Q: What does DFT-PBEsol give for neutral Ni on the Mg site (Ni_Mg) in MgNiSi (magnesium nickel silicide) [P4/nmm] (48-atom cell, from the pure elements)?
A: The E_form is 0.86 eV.

Task: estimate the r2SCAN+SOC result for the (1 0 0) face of LaPdAuGe₂ (lanthanum palladium gold germanide) [P4/nmm] (8.8 Å film).
Answer: density of electronic states g(E) within roughly 0.2 eV on either side of the Fermi level 0.608 states/eV per atom

Q: What does BLYP give for a Mo dopant on a Pd site (Mo_Pd) (site 1 of 2) in D022 Pd₃Ta (1 in 27) (remark: doubtful: it includes the strain energy of another functional's geometry)?
A: The substitutional energy is 1.28 eV.

Task: estimate the DFT-HSE06 result for the (1 0 1) face of Rb₂TeCl₂Br₄ [I4/m] (6.1 Å film).
Answer: electron affinity (EA) 3.41 eV